Within r2SCAN+rVV10//rev-vdW-DF2, CO2(a) → CO(a) + O(a) on the Mo(110) surface with a preadsorbed oxygen density of 6.2 atoms/nm² (in-plane cell area 1.12 nm²) (remark: the same calculation in rev-vdW-DF2 missed its lab check on clean surfaces' barriers; the layer rearranges into a higher form than its reference, and a lower one may exist; any barrier to entering the layer is left out) is found to have a transition-state energy relative to the gas-phase reactant of -0.84 eV.
Within LAK + Boltzmann transport with a constant mean free path, Mg4Ir7As6 (Im-3m) (r2SCAN structure) (remark: not checked against measurements) is found to have a three-axis-averaged transverse orbital Δρ/ρ(0) at Bℓ = 100 T nm (ℓ the mean free path) of 3.0 %, a three-axis-averaged transverse orbital Δρ/ρ(0) at Bℓ = 1000 T nm (ℓ the mean free path) of 47 %, a longitudinal orbital magnetoresistance Δρ/ρ at Bℓ = 100 T nm, averaged over three axes of 1.7 % and a longitudinal orbital magnetoresistance Δρ/ρ at Bℓ = 1000 T nm, averaged over three axes of 20 %.